First-principles data

Compound	Symmetry	Case	Functional	Result
Y3Ir2PdIn2Sn	Amm2	193Ir Mössbauer spectrum	r2SCAN	Ir Mössbauer shift δ (w.r.t. Ir metal) 1.07 mm/s
Sr2ZnIrO6	P-1	193Ir Mössbauer spectrum	r2SCAN	Ir Mössbauer shift δ (w.r.t. Ir metal) 0.85 mm/s
Cu2IrO6	Pnnm	193Ir Mössbauer resonance	r2SCAN	Ir Mössbauer shift δ (w.r.t. Ir metal) 0.95 mm/s
HfIrMgNi	F-43m	193Ir Mössbauer resonance	r2SCAN	Ir Mössbauer shift δ (w.r.t. Ir metal) 1.78 mm/s; iridium quadrupole splitting Δ 0.00 mm/s
In9Ir4La11	Cmmm	193Ir Mössbauer resonance	r2SCAN	Ir Mössbauer shift δ (w.r.t. Ir metal) 1.94 mm/s
GaIr2Ni4Si	P-4m2	193Ir Mössbauer resonance	r2SCAN	Ir Mössbauer shift δ (w.r.t. Ir metal) 0.12 mm/s
BIrNi2Y	P4/mmm	193Ir Mössbauer resonance	r2SCAN	Ir Mössbauer shift δ (w.r.t. Ir metal) 0.94 mm/s
Ga2Ir2LaY	P-3m1	193Ir Mössbauer resonance	r2SCAN	Ir Mössbauer shift δ (w.r.t. Ir metal) 1.18 mm/s
Co2IrNb2	P4/mbm	193Ir Mössbauer resonance	r2SCAN	Ir Mössbauer shift δ (w.r.t. Ir metal) 0.57 mm/s
Al2CIrTi3	Fd-3m	193Ir Mössbauer resonance	r2SCAN	Ir Mössbauer shift δ (w.r.t. Ir metal) 1.19 mm/s
CaIr2LaZn	Imm2	193Ir Mössbauer resonance	r2SCAN	Ir Mössbauer shift δ (w.r.t. Ir metal) 1.51 mm/s
Ba2IrRh	Amm2	193Ir Mössbauer resonance	r2SCAN	Ir Mössbauer shift δ (w.r.t. Ir metal) 2.47 mm/s